DFT results

Au4Ag3Al (P4/mmm), (110) surface, 8.4 Å film by DFT-PBEsol -> E_vac − E_F 4.7 eV
Na8Mo2N4S3O (P1) by DFT-HSE06 (remark: doubtful: the cell and its end members may not have kept one structure) -> mixing energy relative to Na4MoN2O2 and Na4MoN2S2 in the P-1 structure 9.282 meV atom⁻¹
Cs2NbCl4I2 (I4/mmm, #139), neutral I vacancy, simulation box of 36 atoms by DFT-HSE06 -> electronic DOS in a window of about ±0.4 eV centered on the Fermi energy 0.347 states/eV per atom
Sr2GeF8 (C2/m, #12) by DFT-HSE06 -> theoretical VBM–CBM gap 7.7 eV
YbVO4 (ytterbium orthovanadate) (I41/amd, #141), (100) surface, 3.5 Å thick by DFT (LDA) (remark: doubtful: it includes the strain energy of another functional's geometry) -> γ_surf 0.8 J m-2
TaWGeSi3 (P4mm, #99) by optB88-vdW -> electronic DOS in a window of about ±0.4 eV centered on the Fermi energy 0.243 states/eV per atom
1T-palladium diselenide, 2D sheet, 3 monolayers by DFT (LDA) -> theoretical VBM–CBM gap 0.0 eV [expt.: PdSe2 (Pbca): band gap = 1.37 eV (monolayer, indirect)]
kotulskite (palladium monotelluride) (P63/mmc, #194), (10-10) surface, 14.4 Å thick by DFT-PBEsol -> γ_surf 0.6 J m-2